Computed values

Crystal & System & Functional & Remark & Result \\
\hline
O_i in a-InGaZnO$_{4}$ (quench rate 3 K/ps) & at a site where it rests at charge 0 as a peroxide ion, with O bonded to In at 2.19 Å, In at 2.22 Å, Zn at 2.26 Å, and O bonded to Ga at 2.10 Å, Zn at 2.11 Å, Fermi level at the conduction band minimum, against ½O2 & HSE06 & a learned potential made the glass; not checked against measurements, and a related check on crystals missed; a single hole may be bound too weakly; one site in one model & formation energy of the defect in the -1 charge state 0.23 eV \\
amorphous SiO$_{2}$ with 4.1×10¹⁴ OH/cm² & bis(cyclopentadienyl)cobalt adsorbed on a full inhibitor layer of bis(dimethylamino)dimethylsilane (bound by SiMe2(NMe2)2 + H* → SiC4H12N* + C2H7N; 2.1 per nm²), 1.45 nm² cell & transition-state theory on optB88-vdW//r²SCAN+rVV10 & not checked against measurements; one patch of a glass that a learned potential made; the slab has a lower form; with estimated vibrations & Arrhenius activation energy of molecular desorption at 250 °C 0.86 eV; log10 of the molecular desorption rate constant in s⁻¹ at 150 °C 5.9; log10 of the molecular desorption rate constant in s⁻¹ at 250 °C 7.9; log10 of the molecular desorption rate constant in s⁻¹ at 350 °C 9.2 \\